Computed values

At the PBEsol level, Si grain-boundary diffusion in the Σ = 11 (113)[11̄0] symmetric tilt GB of FCC Cu (remark: the same calculation in r2SCAN missed its lab check) shows a segregation energy from its most stable site in bulk Cu (negative if bound) of -0.09 eV.